We ran DFT (PBEsol) on Ti2ZrPb3O9 in Pmm2 (biaxially strained by +2% in the (001) plane) (remark: doubtful) and found that its mh* (harmonic average over directions) is 0.530 m₀. When CrMoLi4O8 in Amm2 (-1.6% uniaxial deformation along [010]) is calculated with DFT (PBEsol), the mh* (harmonic average over directions) is 2.063 m₀, the strain energy is 0.861 meV per atom and the uniaxial normal stress (compression negative) is -1.244 GPa. We ran DFT (PBEsol) on AlNO4 in P3121 (+1.5% shear strain between [0001] and [1-100]) (remark: doubtful) and found that its mh* (harmonic average over directions) is 5.422 m₀. When MgZn5Se3Te3 in P3m1 is calculated with WC, the mh* (harmonic average over directions) is 0.314 m₀. We ran DFT (r2SCAN) on ordered In0.5Ga0.5AlSe3 in Cm ((001) biaxial strain, ε∥ = +2.4%, ε⊥ = 0) (remark: doubtful) and found that its mh* (harmonic average over directions) is 0.793 m₀. We ran DFT (PBEsol) on CsKGe2Br6 in Pm (on the lattice of CsRbGe2Br6) and found that its mh* (harmonic average over directions) is 2.313 m₀. We ran MS2 on AlSc2N3 in Immm (biaxially strained by -0.5% in the (001) plane) and found that its mh* (harmonic average over directions) is 0.397 m₀, its strain energy is 0.930 meV per atom and its mean in-plane stress (negative in compression) is -2.642 GPa. We ran DFT (PBEsol) on Zr2MgO5 in Cmcm (biaxially strained by +1.5% in the (001) plane) (remark: doubtful) and found that its mh* (harmonic average over directions) is 1.062 m₀. We ran PBE+D3(BJ) on Zn2PI in P3m1 and found that its mh* (harmonic average over directions) is 0.247 m₀. When ordered Sn0.5Ge0.5O in Cmc2_1 (under an applied pressure of 1.5 GPa) is calculated with rev-vdW-DF2, the mh* (harmonic average over directions) is 1.027 m₀. We ran DFT (PBE) on tetragonal barium peroxide (+3% uniaxial deformation along [110]) and found that its mh* (harmonic average over directions) is 2.749 m₀, its strain energy is 4.521 meV per atom and its uniaxial normal stress (compression negative) is 2.689 GPa. When lutetium niobate (LuNbO4) in P-4m2 (under an applied pressure of 16 GPa) is calculated with PBE+rVV10L, the mh* (harmonic average over directions) is 1.386 m₀. When ordered ScAl0.5Ga0.5O3 in R3 is calculated with DFT (PBE) (remark: doubtful), the mh* (harmonic average over directions) is 1.322 m₀. When inverse spinel Mg2SnO4 in Imma is calculated with DFT (PBE) (remark: doubtful), the mh* (harmonic average over directions) is 2.160 m₀. When Cs3Cl2Br in P-6m2 is calculated with PBE+D3(BJ), the mh* (harmonic average over directions) is 4.044 m₀, the arithmetic mean of the Voigt and Reuss shear moduli is 5.14 GPa, the aggregate Young's modulus Y (VRH) is 13.75 GPa, the C11 is 17.06 GPa and the C12 is 12.13 GPa. When AlSc2YN4 in P4/mmm is calculated with DFT (r2SCAN), the mh* (harmonic average over directions) is 0.365 m₀. We ran DFT (r2SCAN) on arsenic(III) iodide (AsI3) in R-3 (under an applied pressure of 4 GPa) and found that its mh* (harmonic average over directions) is 0.630 m₀. When VTaO5 in P2_1/m ([100], [010] shear strain component = +2.4%) is calculated with PBE+D3(BJ) (remark: doubtful: the cell may not be fully relaxed), the mh* (harmonic average over directions) is 2.618 m₀, the strain energy is 1.388 meV per atom and the tangential stress is 1.531 GPa. When ZnSnO2 in P4mm is calculated with PBE+D3 (remark: doubtful), the mh* (harmonic average over directions) is 1.095 m₀. When NbPb2ScO6 in Amm2 (biaxially strained by -0.5% in the (001) plane) is calculated with WC, the mh* (harmonic average over directions) is 0.586 m₀. When Zr2LaNaO6 in Amm2 is calculated with DFT (PBEsol), the mh* (harmonic average over directions) is 1.436 m₀. We ran optB86b-vdW on Ca3BPO3 in P6_3/mmc (remark: doubtful) and found that its mh* (harmonic average over directions) is 1.374 m₀. We ran revPBE+D3 on t-selenium (-0.75% uniaxial deformation along [11-20]) and found that its mh* (harmonic average over directions) is 0.306 m₀, its strain energy is 0.055 meV per atom and its uniaxial normal stress (compression negative) is -0.124 GPa. Experiment gives unstrained Se (trigonal, P3121) a hole mass of 1.4 m_e (density-of-states). When Ba2CsAsBr2 in P-6m2 is calculated with DFT (PBE) (remark: doubtful), the mh* (harmonic average over directions) is 1.494 m₀. We ran rev-vdW-DF2 on ordered PbHf0.5Ti0.5O3 in R3m and found that its mh* (harmonic average over directions) is 0.625 m₀. When a 2D sheet of palladium selenite (PdSeO3) is calculated with WC, the mh* (harmonic average over directions) is 2.268 m₀. When GeSi2C3 in P6_3mc (biaxially strained by -0.8% in the (11-20) plane) is calculated with DFT (PBE), the mh* (harmonic average over directions) is 0.599 m₀, the strain energy is 2.266 meV per atom and the mean in-plane stress (negative in compression) is -4.057 GPa. We ran DFT (PBEsol) on NaNiVO4 in Cmcm (remark: doubtful) and found that its mh* (harmonic average over directions) is 2.853 m₀ and its maximum spin magnetic moment on a single atom is 1.545 μB. We ran non-SCC DFTB+LJ (tight binding) on h-BN in P63/mmc (remark: doubtful) and found that its mh* (harmonic average over directions) is 0.951 m₀. We ran DFT (PBEsol) on ordered In0.5Ga0.5N in P6_3mc (under an applied pressure of 8 GPa) and found that its mh* (harmonic average over directions) is 0.689 m₀. When AlGaO3 in R3m (biaxially strained by +1.6% in the (11-20) plane) is calculated with WC, the mh* (harmonic average over directions) is 0.749 m₀. When trigonal cesium antimony chloride in P321 (under an applied pressure of 8 GPa) is calculated with revPBE+D3(BJ), the mh* (harmonic average over directions) is 0.754 m₀.